DFT results

aqueous ScF2(H2O)-NHSc(OH)2(H2O) + OH⁻ reaction (Sc–N cleavage, ScN cluster model), microsolvated by 3 additional H2O, c(etchant) = 1 mol/L, bond hydrolysis by ωB97M-V/SMD//B3LYP-D4 (remark: this method missed its lab check; includes the metal's uptake of water; the metal may hold too few waters; forms with a further bridge, which can be much lower, were left out) -> electronic energy of the reactant complex relative to the isolated reactants -193.9 kJ/mol, electronic energy of the transition state relative to the separated reactants (Sc-N breaks and H transfer) -139.9 kJ/mol, electronic energy of the post-reaction complex with respect to the separated reactants -244.7 kJ/mol
cleavage of the Si-O bond in Si(CH2CH2CF3)(OH)2-OSiH3 by aqueous OH⁻, a cluster model for low-k dielectrics and silane monolayers, 3 additional explicit water molecules, 1 M etchant, associative mechanism by ωB97M-V/SMD//B3LYP-D4 (remark: this method missed its lab check) -> electronic energy of the reactant complex relative to the isolated reactants -87.4 kJ/mol, electronic energy of transition state 1 (silicon–oxygen bond formation) referenced to the infinitely separated reactants -36.4 kJ/mol, ΔE_el(separated reactants → intermediate adduct) -68.7 kJ/mol, electronic energy change from the isolated reactants to transition state 2 (Si-O bond dissociation) -51.5 kJ/mol, electronic energy of the post-reaction complex with respect to the separated reactants -85.8 kJ/mol
the aqueous cleavage of the Sc-N bond of Sc(OH)F(H2O)-NHSc(OH)2(H2O) (a cluster model of ScN) by F⁻, 3 further explicit waters, etchant at 1 mol/L, a path on which the metal first binds the new group by ωB97M-V/SMD//B3LYP-D4 (remark: this method missed its lab check; includes the metal's uptake of water; the metal may hold too few waters; forms with a further bridge, which can be much lower, were left out) -> electronic energy of the reactant complex relative to the isolated reactants -158.1 kJ/mol, electronic energy of transition state 1 (scandium–fluorine bond formation) referenced to the infinitely separated reactants -130.6 kJ/mol, electronic energy of the intermediate (bond intact, new non-water ligand on the metal) relative to separated reactants -181.0 kJ/mol, ΔE(TS2, Sc–N cleavage + H transfer) vs. separated reactants -125.2 kJ/mol, electronic energy of the post-reaction complex with respect to the separated reactants -230.7 kJ/mol
the aqueous cleavage of the Si-O bond of Si(OH)F2-OH by H2F3⁻, 3 further explicit waters, etchant at 1 mol/L, associative path by ωB97M-V/SMD//B3LYP-D4 (remark: this method missed its lab check) -> electronic energy of the reactant complex relative to the isolated reactants -60.9 kJ/mol, E_elec rel. to isolated reactants (TS1, Si-F formation/H transfer) -33.9 kJ/mol, electronic energy change from the separated reactants to the first intermediate (adduct) -85.2 kJ/mol, electronic energy of TS2 (H transfer) relative to the separated reactants -54.9 kJ/mol, electronic energy of the adduct intermediate IM2 with respect to the separated reactants -74.3 kJ/mol, E_elec(TS3, Si–O cleavage) − ΣE_elec(isolated reactants) -48.0 kJ/mol
splitting of the Nb–N bond of NbO(OH)2-NHNbO(OH)2 (a molecular model of the oxidised surface of niobium nitride) on reaction with HF in water, 3 extra explicit H2O, [etchant] = 1 M, incoming ligand coordinates to the metal first by ωB97M-V/SMD//B3LYP-D4 (remark: this method missed its lab check; includes the metal's uptake of water; the metal may hold too few waters; forms with a further bridge, which can be much lower, were left out) -> electronic energy of the reactant complex relative to the isolated reactants -153.9 kJ/mol, electronic energy of transition state 1 (niobium–fluorine bond formation) referenced to the infinitely separated reactants -126.5 kJ/mol, electronic energy of INT1 (scissile bond intact, new group other than water bound to the metal) relative to the isolated reactants -135.3 kJ/mol, electronic energy of TS2 (H transfer) relative to the separated reactants -132.6 kJ/mol, second-intermediate electronic energy (bond not yet cleaved, incoming non-water group coordinated to the metal, zero at infinitely separated reactants) -191.6 kJ/mol, electronic energy of TS3 (Nb–N bond cleavage and H transfer) relative to separated reactants -148.6 kJ/mol
the aqueous cleavage of the Si-H bond of SiH(GeH3)2-H (a cluster model of SiGe) by water (helped by NH3), 3 further explicit waters, etchant at 1 mol/L, associative path by ωB97M-V/SMD//B3LYP-D4 (remark: this method missed its lab check) -> electronic energy of the reactant complex relative to the isolated reactants -26.8 kJ/mol, E_elec rel. to isolated reactants (TS1, Si-O formation/H transfer) 18.9 kJ/mol, electronic energy change from the separated reactants to the first intermediate (adduct) 0.6 kJ/mol, electronic energy ΔE of intermediate 2 (after bond scission, with a new group bound to the centre) referenced to the free reactants 44.5 kJ/mol, electronic energy ΔE of the third TS (transfer of H) measured from the isolated reactants 50.1 kJ/mol, electronic energy of the post-reaction complex with respect to the separated reactants -58.1 kJ/mol
H3PO4-mediated Si–N bond breaking with H3O⁺ participation in the Si(NHSiH3)(NH2)2-NHSiH3 cluster model of SiN_x in aqueous media, associative mechanism, 3 additional explicit waters, preformed etchant complex at 1 mol/L by ωB97M-V/SMD//B3LYP-D4 (remark: this method missed its lab check) -> electronic energy of the reactant complex relative to the isolated reactants -108.0 kJ/mol, electronic energy of transition state 1 (silicon–oxygen bond formation) referenced to the infinitely separated reactants -109.5 kJ/mol, electronic energy change from the separated reactants to the first intermediate (adduct) -174.2 kJ/mol, electronic energy of TS2 (H transfer) relative to the separated reactants -137.6 kJ/mol, electronic energy of the adduct intermediate IM2 with respect to the separated reactants -162.0 kJ/mol, electronic energy ΔE of the third TS (transfer of H) measured from the isolated reactants -139.4 kJ/mol
cleavage of the Si–O bond in Si(CH3)(OH)2-OSiH3, a molecular model of low-k organosilicate glass, by the HF2⁻ ion in water, no additional explicit H2O molecules, 1 mol/L etchant, associative route by ωB97M-V/SMD//B3LYP-D4 (remark: this method missed its lab check; with so few waters the separated reactants lie too high, so the etchant seems too reactive) -> electronic energy of the reactant complex relative to the isolated reactants -46.9 kJ/mol, electronic energy of transition state 1 (silicon–fluorine bond formation) referenced to the infinitely separated reactants -9.8 kJ/mol, ΔE_el(separated reactants → intermediate adduct) -22.7 kJ/mol, electronic energy change from the isolated reactants to transition state 2 (Si-O bond dissociation) -9.4 kJ/mol, electronic energy of the post-reaction complex with respect to the separated reactants -47.3 kJ/mol
the aqueous cleavage of the Si-H bond of Si(SiH3)3-H (a cluster model of silicon) by HF, 1 further explicit water, etchant at 1 mol/L, direct path with no adduct by ωB97M-V/SMD//B3LYP-D4 (remark: this method missed its lab check) -> electronic energy of the reactant complex relative to the isolated reactants -11.3 kJ/mol, ΔE_elec of the TS relative to the reactant asymptote, Si-F forms, Si-H breaks, 2 H transfers 111.8 kJ/mol, electronic energy of the post-reaction complex with respect to the separated reactants -52.0 kJ/mol
Si-Si bond-breaking attack of NH2O⁻(aq) on the SiH2F-SiH3 cluster model of silicon, 3 additional explicit water molecules, 1 M etchant, associative mechanism by ωB97M-V/SMD//B3LYP-D4 (remark: this method missed its lab check) -> electronic energy of the reactant complex relative to the isolated reactants -27.0 kJ/mol, electronic energy change from the separated reactants to the first intermediate (adduct) -92.7 kJ/mol, second-transition-state electronic energy ΔE measured from the isolated reactants (Si–O bond making) -60.7 kJ/mol, electronic energy of the adduct intermediate IM2 with respect to the separated reactants -69.4 kJ/mol, electronic energy of the third transition state relative to the separated reactants (Si-Si breaks) -60.0 kJ/mol, relative electronic energy of the third intermediate, post-cleavage with a new group bonded to the central atom, referenced to the infinitely separated reactants -98.1 kJ/mol
Si–N bond cleavage in SiF3-NHSi(NH2)3 (silicon nitride cluster model) via acid hydrolysis with aqueous H3O⁺, 3 additional explicit water molecules, 1 M etchant, associative mechanism by ωB97M-V/SMD//B3LYP-D4 (remark: this method missed its lab check) -> electronic energy of the reactant complex relative to the isolated reactants -80.1 kJ/mol, electronic energy of transition state 1 (silicon–oxygen bond formation) referenced to the infinitely separated reactants -75.1 kJ/mol, electronic energy change from the separated reactants to the first intermediate (adduct) -97.6 kJ/mol, electronic energy of TS2 (H transfer) relative to the separated reactants -93.5 kJ/mol, electronic energy of the adduct intermediate IM2 with respect to the separated reactants -125.7 kJ/mol, electronic energy ΔE of the third TS (transfer of H) measured from the isolated reactants -83.7 kJ/mol
aqueous oxidation of the Si-C bond in Si(OH)F2-CH2SiH3, a cluster model of SiC or SiCO, by H2SO5, 1 mol dm⁻³ preassociated etchant, 3 further water molecules treated explicitly, oxidation in more than one elementary step by ωB97M-V/SMD//B3LYP-D4 (remark: this method missed its lab check) -> electronic energy of the reactant complex relative to the isolated reactants -38.2 kJ/mol, E_elec rel. to isolated reactants (TS1, Si-O formation/H transfer) 7.3 kJ/mol, ΔE_el(separated reactants → intermediate adduct) 5.4 kJ/mol, electronic energy of the post-reaction complex with respect to the separated reactants -363.5 kJ/mol
cleavage of the Si–N bond of the silicon nitride cluster model SiF3-N(SiH3)2 by HF in aqueous solution, 1 extra explicit H2O, 1 M etchant, associative mechanism by ωB97M-V/SMD//B3LYP-D4 (remark: this method missed its lab check) -> electronic energy of the reactant complex relative to the isolated reactants -18.0 kJ/mol, E_elec rel. to isolated reactants (TS1, Si-F formation/H transfer) -12.5 kJ/mol, electronic energy change from the separated reactants to the first intermediate (adduct) -29.9 kJ/mol, electronic energy of TS2 (H transfer) relative to the separated reactants -2.7 kJ/mol, electronic energy of the adduct intermediate IM2 with respect to the separated reactants -56.7 kJ/mol, electronic energy change from the separated reactants to the third transition state, in which a new Si–O bond is formed -46.7 kJ/mol
the aqueous cleavage of the Si-O bond of Si(OH)F2-OH by H3PO4 with H3O⁺, 3 further explicit waters, etchant at 1 mol/L, its parts already together, associative path by ωB97M-V/SMD//B3LYP-D4 (remark: this method missed its lab check) -> electronic energy of the reactant complex relative to the isolated reactants -46.6 kJ/mol, electronic energy of transition state 1 (silicon–oxygen bond formation) referenced to the infinitely separated reactants -28.6 kJ/mol, electronic energy change from the separated reactants to the first intermediate (adduct) -56.6 kJ/mol, electronic energy of TS2 (H transfer) relative to the separated reactants -27.8 kJ/mol, electronic energy of the adduct intermediate IM2 with respect to the separated reactants -37.5 kJ/mol, E_elec(TS3, Si–O cleavage) − ΣE_elec(isolated reactants) -31.7 kJ/mol
the aqueous oxidation of the Si-P bond of SiH2(OH)-PH2 (a cluster model of phosphorus-doped silicon) by H2SO5, 3 further explicit waters, etchant at 1 mol/L, its parts already together, multistep oxidation by ωB97M-V/SMD//B3LYP-D4 (remark: this method missed its lab check) -> electronic energy of the reactant complex relative to the isolated reactants -35.8 kJ/mol, electronic energy of the first transition state relative to the separated reactants (P-O forms, O-O breaks and H transfer) 37.8 kJ/mol, electronic energy of the first intermediate relative to the separated reactants (with the bond whole after the oxidant has split) -374.6 kJ/mol, electronic energy of the second saddle point (2 H transferred) relative to the separated-reactant asymptote -360.7 kJ/mol, electronic energy of the second intermediate relative to the separated reactants (with the bond whole after the oxidant has split) -383.0 kJ/mol, third-transition-state electronic energy relative to separated reactants, Si-O bond making with H transfer -363.5 kJ/mol
cleavage of the In–N bond by HF in water for the InF2(H2O)-NHIn(OH)2(H2O) cluster model of InN, 3 extra explicit H2O, [etchant] = 1 M, incoming ligand coordinates to the metal first by ωB97M-V/SMD//B3LYP-D4 (remark: this method missed its lab check; includes the metal's uptake of water; the metal may hold too few waters; forms with a further bridge, which can be much lower, were left out) -> electronic energy of the reactant complex relative to the isolated reactants -154.1 kJ/mol, electronic energy of transition state 1 (indium–fluorine bond formation) referenced to the infinitely separated reactants -127.8 kJ/mol, electronic energy of the intermediate (bond intact, new non-water ligand on the metal) relative to separated reactants -159.4 kJ/mol, second-transition-state electronic energy ΔE measured from the isolated reactants (In–N bond scission accompanied by 2 H transfers) -82.9 kJ/mol, electronic energy of the post-reaction complex with respect to the separated reactants -159.2 kJ/mol